DFT results

ordered inverse spinel Zn$_2$SnO$_4$ (P4$_1$22, #91) by hybrid DFT (HSE06) → cell volume per atom 12 Å^3/atom
Ti$_4$MoC$_4$ (I4/m, #87) by DFT (r2SCAN) → cell volume per atom 11 Å^3/atom
ScAgSn$_2$ (P4/mmm, #123) by DFT (r2SCAN) → cell volume per atom 22 Å^3/atom
La4Ni3RuSi4 (Pmm2) by DFT (r2SCAN) → cell volume per atom 21 Å^3/atom